| crystal | symmetry | method | result |
|---|---|---|---|
| monoclinic PtTeICl | P21/m, #11 | r2SCAN+rVV10 shifted to the HSE06 gap | calculated blueshift of the absorption onset from the bandgap 0.54 eV; threshold energy for direct absorption of 10 per micrometer 1.41 eV; absorption coefficient at 589 nm from direct transitions 40 per μm; maximum theoretical PV efficiency for a 0.5-micrometer-thick absorber (direct absorption only) 13.2 % |
| trigonal CsLaGeI6 | P312, #149 | r2SCAN+rVV10 | m_e* 1.90 m₀ |
| monoclinic Pb2TeO5 | C2/c, #15 | DFT (r2SCAN) | Te 5p orbital occupancy per atom 1.3; centre of gravity of the occupied Te 5p states with respect to the top of the valence band -5.57 eV; O 2p orbital occupancy per atom 5.0; centre of gravity of the occupied O 2p states with respect to the top of the valence band -2.68 eV |
| double perovskite Pb2MgTeO6 | R-3, #148 | DFT (r2SCAN) | Pb 6s orbital occupancy per atom 1.9; centre of gravity of the occupied Pb 6s states with respect to the top of the valence band -5.42 eV; Pb 6p orbital occupancy per atom 0.9; centre of gravity of the occupied Pb 6p states with respect to the top of the valence band -3.09 eV; Te 5s orbital occupancy per atom 0.7; centre of gravity of the occupied Te 5s states with respect to the top of the valence band -9.52 eV |